First-principles data

[HSE06] hexagonal WSi2 (P6222), Fe substituting for W, 1 in 9: calculated HOMO-LUMO gap = 0.000 eV, total spin moment m_s of the cell = 2 Bohr magnetons, max. atomic spin moment m_s = 2.548 Bohr magnetons
[SG4] ordered Cd₀.₅Zn₀.₅Te (Cm), Al replacing Zn (site 3 of 4), 1 in 12: calculated HOMO-LUMO gap = 0.000 eV
[PBEsol] BeCu₂SnSe₄ (I4̄), Ni replacing Cu (site 1 of 2), 1 in 8: calculated HOMO-LUMO gap = 0.000 eV
[PBEsol] Zn₃Mo₂O₉ (P2₁/m), H replacing O (site 7 of 7), 1 in 18: calculated HOMO-LUMO gap = 0.726 eV
[rev-vdW-DF2+U] Y3MoO6 (R-3), Ti substituting for Y, 16.7% Ti: calculated HOMO-LUMO gap = 2.136 eV
[r2SCAN] K₂P₃ (Fmmm), neutral vacancy on the P sublattice (4-fold site), 30-atom cell: calculated HOMO-LUMO gap = 0.340 eV
[r2SCAN] CdAs2 (I4122), Ta substituting for Cd, 1 in 8 (remark: doubtful: the moment doesn't fit the electron count, so bands are partly filled on this k-mesh): calculated HOMO-LUMO gap = 0.000 eV
[r2SCAN] In8P2As3Sb3 (Cm), Pb substituting for In (site 1 of 8), 1 in 24: calculated HOMO-LUMO gap = 0.000 eV
[LDA] alpha-copper indium diselenide, As replacing In, 10% As: calculated HOMO-LUMO gap = 0.074 eV
[PBEsol] In₂Ga₂PAs₃ (Pm): calculated HOMO-LUMO gap = 0.027 eV
[HSE06] ordered Si₀.₅Ge₀.₅ (Amm2), neutral Ge interstitial, under +1.5% of biaxial strain in the (10-10) plane, 32-atom cell: calculated HOMO-LUMO gap = 0.161 eV
[rVV10] InSiTe₃ (P3̄1m), Al replacing Te, 1 in 18: calculated HOMO-LUMO gap = 0.000 eV